Formula, Space group, Method, Remark, Excess enthalpy over a mechanical mixture of C2/m Ca6SeTe5 and C2/m Ca6SeS5 [meV atom⁻¹]
Ca6SeTe2S3, C2, PBEsol+D3(BJ), doubtful: it includes the strain energy of another functional's geometry, 45.52